{"compound": "tetragonal Sn₃In", "space_group": "I4/mmm, no. 139", "method": "GGA-PBEsol", "density of states within about 0.2 eV of the Fermi level [states/eV per atom]": 0.477, "mean Fermi velocity [10⁵ m/s]": 12.36, "elastic constant C11 [GPa]": 57.24, "elastic constant C12 [GPa]": 49.10, "elastic constant C13 [GPa]": 52.47, "elastic constant C33 [GPa]": 50.18}
{"compound": "tetragonal Zr₄HfC₅", "space_group": "I4/mmm, no. 139", "method": "GGA-PBEsol", "density of states within about 0.4 eV of the Fermi level [states/eV per atom]": 0.144}